First-principles data

| formula | space group | system | method | result |
|---|---|---|---|---|
| Pt₃Cu₄ | R3m | at 3 GPa | DFT-r2SCAN | N(E) within ~0.2 eV of EF 0.454 states/eV per atom |
| nickel trialuminide (NiAl₃) | Pmmm | - | vdW-DF | N(E) within ~0.2 eV of EF 0.435 states/eV per atom; average band velocity magnitude at EF 7.440 10⁵ m/s |